amorphous InGaZnO4 of low density (5.53 g/cm³), O atom (bonded to 1 Ga and 3 Zn at 1.93 to 2.36 Å), defect-free, quenched sample 5 / LAK on r²SCAN geometries (remark: such values missed their lab check; a learned potential made the glass) / nuclear quadrupole coupling constant C_Q of ¹⁷O: 3.44 MHz